compound; symmetry; system; functional; remark; result
Nb₂PtAl₃ intermetallic; P6₃/mmc; -; r2SCAN+rVV10; -; magnetic moment 0.00 μB/atom
Co₂Al₃ intermetallic; P3̄m1; -; r²SCAN; -; formation energy -0.35 eV/atom
dysprosium antimonide Dy₄Sb₃; I4̄3d; -; r²SCAN; 4f moments left out; magnetic moment 0.00 μB/atom
KCdAsO4; Pnma; (010) surface; r²SCAN; -; surface energy 0.67 J/m2
Ti₆₄Ni intermetallic; P6̄m2; no spin; r²SCAN; -; formation energy 0.04 eV/atom
Zr₅TcZn₄ intermetallic; P4/mmm; -; r²SCAN; -; "shear modulus 59 GPa; Young's modulus 152 GPa"
orthorhombic perovskite cesium strontium chloride; -; wavelength: 589; HSE; -; "refractive index at 589 nm on HSE06's bands 1.62; birefringence at 589 nm on HSE06's bands 0.002"
MnSi₂ (manganese disilicide); P4/mmm; (001) slab, slab: large; r²SCAN; -; "adsorption energy of H by r2SCAN -0.46 eV; adsorption energy of S by r2SCAN -1.73 eV; adsorption energy of H less that of S by r2SCAN 1.27 eV"
scandium hafnium germanide Sc₅Hf₅Ge₆; Amm2; -; r²SCAN; 38% if the elements aren't told apart; share of the equilibrium shape on its main form of face 26 %
titanium hydride Ti₃H₂; Immm; (110) slab; r²SCAN; -; surface energy 1.84 J/m2
HfNb₂Mo intermetallic; Immm; (015) slab; r²SCAN; -; work function 3.85 eV
ZnSnSb2; I-42d; neutral Zn vacancy; r²SCAN; -; change of the net moment by a vacancy 0.00 μB